Simulation summary

[PBEsol] LuOs3B2 (space group P6/mmm): density = 16.40 g/cm³, energy above competing phases = 115 meV/atom, states at Fermi level = 0.44 per eV per atom
[r2SCAN] IrSnO4 (space group P21/c, #14), neutral vacancy on the O sublattice (V_O): change of the net moment by a vacancy = 0.00 μB
[r2SCAN] Pd4RbAs2 (space group Cmmm, #65): shear modulus = 21 GPa, Young's modulus = 55 GPa
[a calculation of effective masses (r²SCAN on HSE06's structure, without spin-orbit coupling)] Ga2MgSiN4 (space group I-42m, #121): distance from the electrons' edge to the other spin's = 0.00 eV, electrons' distance to the next band at their edge = 0.58 eV, holes' least distance to the next band, among the states near their edge = 0.48 eV, hole mass in the lightest direction = 0.84 mₑ, hole mass in the heaviest direction = 1.64 mₑ, distance from the holes' edge to the other spin's = 0.00 eV